Calculations on rock-salt lanthanum arsenide (space group Fm-3m) (-0.5% uniaxial strain along [111]) with revPBE+D3(BJ) yield an E_strain of 0.179 meV atom⁻¹ and a uniaxial normal stress (compression negative) of -0.390 GPa.

Calculations on CdZn3S4 (space group P3m1) (-1% biaxial strain in the (0001) plane) with PET-OMAD-S (machine-learned potential) yield an E_strain of 1.724 meV atom⁻¹ and a mean in-plane stress (negative in compression) of -1.358 GPa.

With Tersoff (force field), we obtain for Si3C (space group P3m1) (+0.8% biaxial strain in the (0001) plane) an E_strain of 0.269 meV atom⁻¹ and a mean in-plane stress (negative in compression) of -0.861 GPa.

With PBEsol, we obtain for ordered BaZr0.5Ti0.5O3 (space group P4/mmm) (+1% uniaxial strain along [001]) an E_strain of 1.164 meV atom⁻¹ and a uniaxial normal stress (compression negative) of 2.678 GPa.